Calculated properties

Within TASK on r2SCAN geometries, GaP (F-43m) with 6.25% of the P atoms replaced by Ge (1.5×10²¹ cm⁻³) (neutral dopants in a periodic supercell, undoped r2SCAN lattice parameters, without SOC) (remark: not checked against measurements) is found to have a Fermi level position below the valence band maximum of 0.288 eV and a CBM position above EF of 2.405 eV.

heavily Be-doped InAlP2 (P-4m2) with 6.25% substitution on the In sublattice (6.8×10²⁰ cm⁻³) (non-SOC calculation, ordered alloy host at its undoped r2SCAN lattice constants, periodic neutral impurity array) was studied in HSE06 on r2SCAN geometries (remark: not checked against measurements), where its depth of the Fermi level below the VBM (pristine host, same hole density, compensating jellium) equals 0.233 eV.

Within LAK on r2SCAN geometries, BAs (F-43m) with Si on 3.12% of the As sites (1.1×10²¹ cm⁻³) (periodic array of neutral dopants, at the undoped r2SCAN lattice, no spin-orbit coupling) (remark: not checked against measurements) is found to have a depth of the Fermi level below the VBM (pristine host, same hole density, compensating jellium) of 0.385 eV.

GaP (F-43m) at a substitutional Ge doping level of 3.9×10²⁰ cm⁻³ (P-site dopant fraction x = 1.56%) (neutral dopants in a periodic supercell, undoped r2SCAN lattice parameters, without SOC) was studied in TASK on r2SCAN geometries (remark: not checked against measurements), where its depth of the Fermi level below the VBM (pristine host, same hole density, compensating jellium) equals 0.145 eV.

Within HSE06 on r2SCAN geometries, GaP (F-43m) with 6.25% of the Ga atoms replaced by Mg (1.5×10²¹ cm⁻³) (neutral dopants in a periodic supercell, undoped r2SCAN lattice parameters, without SOC) (remark: not checked against measurements) is found to have a depth of the Fermi level below the VBM (pristine host, same hole density, compensating jellium) of 0.346 eV.

cubic BN (F-43m) with Be/(Be+B) = 1.56% (1.3×10²¹ cm⁻³) (neutral dopants in a periodic supercell, undoped r2SCAN lattice parameters, without SOC) was studied in HSE06 on r2SCAN geometries (remark: not checked against measurements), where its Fermi level position below the VBM in a rigid-band model of the undoped host with the same number of holes equals 0.209 eV and its rigid-band density of states at the Fermi level of the undoped host at the same hole concentration equals 9.6e+21 per eV per cm³.

Within DFT (r2SCAN), ZnTe (F-43m) at a substitutional Li doping level of 5.6×10²⁰ cm⁻³ (Zn-site dopant fraction x = 3.12%) (non-SOC calculation, ordered array of charge-neutral dopants, undoped r2SCAN+rVV10 cell parameters) (remark: not checked against measurements) is found to have a depth of the Fermi level below the VBM (pristine host, same hole density, compensating jellium) of 0.160 eV.

ZnSe (F-43m) with Na on 6.25% of the Zn sites (1.4×10²¹ cm⁻³) (periodic array of neutral dopants, at the undoped r2SCAN lattice, no spin-orbit coupling) was studied in DFT (r2SCAN) (remark: not checked against measurements), where its Fermi level position below the VBM in a rigid-band model of the undoped host with the same number of holes equals 0.225 eV and its rigid-band density of states at the Fermi level of the undoped host at the same hole concentration equals 9.5e+21 per eV per cm³.

Within LAK on r2SCAN geometries, InAlP2 (space group P-4m2) with 12.5% of the Al atoms replaced by Zn (1.4×10²¹ cm⁻³) (non-SOC calculation, ordered alloy host at its undoped r2SCAN lattice constants, periodic neutral impurity array) (remark: not checked against measurements) is found to have a depth of the Fermi level below the VBM (pristine host, same hole density, compensating jellium) of 0.279 eV.

AlAs (F-43m) with 6.25% of the Al atoms replaced by Cd (1.4×10²¹ cm⁻³) (neutral dopants in a periodic supercell, undoped r2SCAN lattice parameters, without SOC) was studied in TASK on r2SCAN geometries (remark: not checked against measurements), where its depth of the Fermi level below the VBM (pristine host, same hole density, compensating jellium) equals 0.231 eV.

heavily Be-doped Si3Ge (P-4m2) with 2.08% substitution on the Si sublattice (7.5×10²⁰ cm⁻³) (ordered alloy, periodic neutral dopants, site beside 2 Si and 2 Ge, undoped r2SCAN lattice, site symmetry mm2, no SOC) was studied in HSE06 on r2SCAN geometries (remark: not checked against measurements; another form is close in energy, and other methods may prefer it), where its Fermi level position below the valence band maximum equals 0.406 eV and its CBM position above EF equals 1.167 eV.

Within DFT (r2SCAN), GaAs (F-43m) at a substitutional Hg doping level of 6.9×10²⁰ cm⁻³ (Ga-site dopant fraction x = 3.12%) (neutral dopants in a periodic supercell, undoped r2SCAN lattice parameters, without SOC) (remark: not checked against measurements) is found to have a Fermi level position below the VBM in a rigid-band model of the undoped host with the same number of holes of 0.225 eV and a rigid-band density of states at the Fermi level of the undoped host at the same hole concentration of 4.7e+21 per eV per cm³.

CdTe (F-43m) at a substitutional N doping level of 2.3×10²⁰ cm⁻³ (Te-site dopant fraction x = 1.56%) (non-SOC calculation, ordered array of charge-neutral dopants, undoped r2SCAN+rVV10 cell parameters) was studied in DFT (r2SCAN) (remark: not checked against measurements), where its Fermi level position below the valence band maximum equals 0.074 eV and its CBM position above EF equals 1.162 eV.

CdTe (F-43m) with Sb on 6.25% of the Te sites (9.0×10²⁰ cm⁻³) (periodic array of neutral dopants, at the undoped r2SCAN+rVV10 lattice, no spin-orbit coupling) was studied in LAK on r2SCAN geometries (remark: not checked against measurements), where its Fermi level position below the VBM in a rigid-band model of the undoped host with the same number of holes equals 0.197 eV and its rigid-band density of states at the Fermi level of the undoped host at the same hole concentration equals 7.2e+21 per eV per cm³.

AlAs (F-43m) with 6.25% of the As atoms replaced by Si (1.4×10²¹ cm⁻³) (neutral dopants in a periodic supercell, undoped r2SCAN lattice parameters, without SOC) was studied in LAK on r2SCAN geometries (remark: not checked against measurements), where its Fermi level position below the VBM in a rigid-band model of the undoped host with the same number of holes equals 0.231 eV and its rigid-band density of states at the Fermi level of the undoped host at the same hole concentration equals 8.9e+21 per eV per cm³.

Within LAK on r2SCAN geometries, AlSb (F-43m) with 6.25% of the Al atoms replaced by Mg (1.1×10²¹ cm⁻³) (non-SOC calculation, ordered array of charge-neutral dopants, undoped r2SCAN+rVV10 cell parameters) (remark: not checked against measurements) is found to have a Fermi level position below the valence band maximum of 0.246 eV and a CBM position above EF of 1.869 eV.